Computed values

The etch step (*O)3SiF + CF4(g) → (*O)2SiF2 + *OCF3 (CF4 breaking the Si-O back bond) on low-cristobalite SiO2(101) surface with 4.9 F per 100 Å² (1.63 nm² surface cell) was studied in r2SCAN+rVV10 (remark: charges from the smooth valence density), where its QTAIM charge of the reacting Si atom in the transition state equals 3.29 e, its QTAIM charge of the reacting O atom in the transition state equals -1.54 e, its QTAIM charge of the reacting C atom in the transition state equals 2.57 e and its QTAIM charge of the reacting F atom in the transition state equals -0.79 e.
The etch step (*N)2(*NH)Si(OH) + H2O(g) → (*N)2Si(OH)2···*NH2 (H2O adding across the Si-N back bond (to *NH), with a neighbouring group of the surface as the proton's relay) on β-Si3N4(0001) with OH and NH coverages of 6.0 and 6.0 nm⁻² (1.50 nm² surface cell) was studied in r2SCAN+rVV10 (remark: the surface is metastable, as it has a lower form; charges from the smooth valence density), where its QTAIM charge of the reacting Si atom in the transition state equals 3.14 e and its QTAIM charge of the reacting N atom in the transition state equals -1.86 e.